First-principles data

(101)-oriented alpha-cristobalite SiO<sub>2</sub> with 4.9 Q3 Si-OH surface sites per nm², band of the rock of CH3 bonded to Si (mixed with the antisymmetric Si-C stretch of CH3 bonded to Si; the 3rd highest in wavenumber of 3 such; 2 modes per cell) at the reacting site before the step O-SiMe3* + Si2Cl6 → O-Si(SiCl3)Cl2* + SiMe3Cl (earlier: SiMe3(NMe2) binds at O-H and loses NMe2 as HNMe2; SiCl3 = trichlorosilyl), lateral cell size 1.6 nm² / rev-vdW-DF2 (remark: such values missed their lab check in r2SCAN+rVV10; less sure, as it couples to atoms that were held) / intensity-weighted average harmonic wavenumber 659 cm^-1
β-Si3N4(0001) with 6.0 NH2 and 6.0 NH per nm², band of the symmetric C-H stretch of CH2 bonded to C and Ru (2 modes per cell) at the reacting site after the step Ru(dmbd)(CO)3 → Ru(dmbd)(CO)2* + CO (dmbd = 2,3-dimethylbutadiene), 1.5 nm² cell / PBEsol (remark: such values missed their lab check in r2SCAN+rVV10; the product may have lower forms) / intensity-weighted average harmonic wavenumber 3009 cm^-1
bare GaN(10-10), band of the rock of CH3 bonded to Si (the highest in wavenumber of 3 such; 3 modes per cell) at the reacting site after the step SiMe3(NMe2) → SiMe3* + NMe2*, 1.0 nm² cell / r2SCAN+rVV10 (remark: the product may have lower forms) / intensity-weighted average harmonic wavenumber 836 cm^-1 / ω<sub>harm</sub> (D in place of H) 709 cm^-1
OH-covered monoclinic HfO<sub>2</sub>(-111) (2.3 terminal OH nm⁻², 2.3 bridging OH nm⁻²), band of the Ta-Cl stretch of Cl bonded to Hf and Ta (mixed with the Ta-Cl stretch of Cl bonded to Ta; one mode per cell) at the reacting site after the step O-H* + TaCl5 → O-TaCl4* + HCl, lateral cell size 1.3 nm² / PBEsol (remark: such values missed their lab check in r2SCAN+rVV10; the product may have lower forms; less sure, as it couples to atoms that were held) / harmonic frequency 311 cm^-1